First-principles data

formula & symmetry & method & result \\
\hline
K$_2$Cu$_2$Cl$_7$ & P$\bar{1}$ & r2SCAN+rVV10 & K 3p orbital occupancy per atom 6.0; occupied K 3p band center relative to the valence band maximum -11.69 eV; Cu 3d orbital occupancy per atom 9.3; occupied Cu 3d band center relative to the valence band maximum -2.43 eV; Cl 3p orbital occupancy per atom 5.5; occupied Cl 3p band center relative to the valence band maximum -1.91 eV \\
langasite-type CTAS & - & r2SCAN & Al 3p orbital occupancy per atom 0.7; occupied Al 3p band center relative to the valence band maximum -3.52 eV; Ta 5d orbital occupancy per atom 2.3; occupied Ta 5d band center relative to the valence band maximum -3.54 eV; Si 3p orbital occupancy per atom 0.9; occupied Si 3p band center relative to the valence band maximum -3.86 eV \\
Cs2NiPu3O12 & P-1 & r2SCAN+U & Pu 5f orbital occupancy per atom 4.7; occupied Pu 5f band center relative to the valence band maximum -2.18 eV; O 2p orbital occupancy per atom 4.5; occupied O 2p band center relative to the valence band maximum -2.72 eV \\
K3ScS3 & C2/m & r2SCAN+rVV10 shifted to the HSE06 gap & direct absorption edge (α = 1 μm⁻¹) 4.10 eV; theoretical onset energy in excess of the band gap E$_g$ 0.45 eV; direct absorption edge (α = 10 μm⁻¹) 4.71 eV; direct contribution to the absorption coefficient at 589 nm 0.00 per μm; ideal solar cell efficiency η (thickness L = 0.5 μm, direct absorption) 0.1 % \\
Ni$_3$Pt$_2$Ga$_8$ & Cmmm & r2SCAN & average atomic basin volume of nickel from Bader analysis 13.2 Å^3; average atomic basin volume of platinum from Bader analysis 22.8 Å^3; average atomic basin volume of gallium from Bader analysis 13.9 Å^3 \\
C21H17N & P-1 & r2SCAN+rVV10 shifted to the HSE06 gap & long-wavelength limit of the optical refractive index n$_∞$ 1.86; high-frequency dielectric constant ε$_∞$ 3.47; refractive index n (λ = 589 nm) 1.94; optical birefringence (λ → ∞) 0.392; 589 nm birefringence 0.463; V$_d$ 14 \\
Ca$_9$In$_3$N$_2$ & P$\bar{3}$m1 & r2SCAN & E$_{hull}$ 0.0 meV per atom; cohesive energy of the solid 3.25 eV/atom; ρ$_{calc}$ 3.25 g cm⁻³ \\
BaIrAuSb$_2$ & P4/nmm & r2SCAN+rVV10 & real part ε$_1$ of the complex permittivity for 633 nm light 0.04; imaginary part of the dielectric function at 633 nm 12 \\
Hf$_6$CoRu$_5$ & Immm & r2SCAN & avg. Bader charge (Hf) 1.54 e; avg. Bader charge (Co) -0.93 e; avg. Bader charge (Ru) -1.67 e \\
Sc$_4$NiGa & C2/c & r2SCAN & N(E$_F$) 0.87 per eV per atom \\
CaBe2Ge2-type CeNi$_2$As$_2$ & - & r2SCAN & mean atomic volume 17 Å3/atom \\
C$_9$H$_{10}$BF$_3$N$_3$P & P2$_1$ & r2SCAN+rVV10 & E$_{hull}$ 285 meV per atom; cohesive energy of the solid 4.85 eV/atom; ρ$_{calc}$ 1.58 g cm⁻³ \\
YNiPd$_2$Ga$_4$ & R$\bar{3}$m & r2SCAN & reflectivity (450 nm) 48 %; reflectivity (550 nm) 48 %; reflectivity (633 nm) 51 %; reflectivity (650 nm) 52 % \\
ScZr$_2$Fe$_3$ & P4/mmm & r2SCAN & mean atomic volume 16 Å3/atom \\
Cs$_3$AuCl$_2$ & Immm & HSE06 & theoretical smallest direct gap 3.73 eV; theoretical band gap including spin-orbit coupling 3.64 eV; theoretical minimum direct band gap with spin-orbit coupling 3.64 eV \\
La$_2$CuAl$_2$ & C2/m & r2SCAN & shortest Cu–Al bond length 2.49 Å; shortest La–Cu bond length 3.16 Å; shortest La–Al bond length 3.18 Å \\